Simulation summary

## polar o-HfO2 with 12.5% of the cations replaced by Ti, εxx = εyy = +2% referred to the polar phase's (001) plane, this phase's own lowest-energy orientation, one SQS realization, Hf28Ti4O64
r2SCAN+rVV10 results
mean Ti charge state from Bader partitioning, positive for electron loss: 2.36 e
mean Hf charge state from Bader partitioning, positive for electron loss: 2.73 e
mean O charge state from Bader partitioning, positive for electron loss: -1.34 e

## P21/c Hf0.75Zr0.25O2 with 3.12% of the cations replaced by Ti, 0 GPa, Hf23Zr8TiO64 quasirandom supercell, single configuration
r2SCAN+rVV10 results
mean Ti charge state from Bader partitioning, positive for electron loss: 2.35 e
mean Hf charge state from Bader partitioning, positive for electron loss: 2.72 e
mean Zr charge state from Bader partitioning, positive for electron loss: 2.68 e
mean O charge state from Bader partitioning, positive for electron loss: -1.35 e